monoclinic Ag2Al2Se3S (C2), F incorporated on the Se sublattice, site 2a at 0 0.71 0 by r2SCAN with HSE06 band edges -> transition level above valence band (+1/-1) 1.83 eV, transition level below conduction band (+1/-1) 0.67 eV
Sc4BBi2 (I4/mmm), (001) surface, ending in Sc over Bi by r²SCAN -> surface energy 0.53 J/m²
calcium ferrite-type magnesium aluminium oxide, Mg on the Al site, site 4c at 0.06 0.25 0.38 by HSE (remark: further charges may be stable) -> transition level above valence band (0/-1) 0.79 eV, transition level below conduction band (0/-1) 6.35 eV
rhombohedral CdGaSbSe (R3m), In incorporated on the Cd sublattice, in the growth that favours it most by r2SCAN+rVV10 with HSE06 band edges -> formation energy with Fermi level in mid gap 0.23 eV